First-principles data

According to PET-MAD-S 1.6 (machine-learned potential), the point defect Sr_La (next to 4 Al and 4 Mg) in MgLa3Al2 (space group P-3m1, #164) (1-in-18 replacement) has a substitution energy E_sub of 0.36 eV.